We ran PET-OMat-S (machine-learned potential) on monoclinic KMgSbBr2Cl4 [C2] and found that its formation energy per atom is -1.54 eV per atom. When WMoSe4 [Pm] is calculated with rev-vdW-DF2, the formation energy per atom is -0.62 eV per atom. We ran r2SCAN on monoclinic Ba2LuScAu2Te6 [C2/m] (remark: doubtful: it includes the strain energy of another functional's geometry) and found that its formation energy per atom is -1.34 eV per atom. When tetragonal TiPt4Al3 [P4/mmm] is calculated with HSE06 (remark: doubtful: it includes the strain energy of another functional's geometry), the formation energy per atom is -1.10 eV per atom.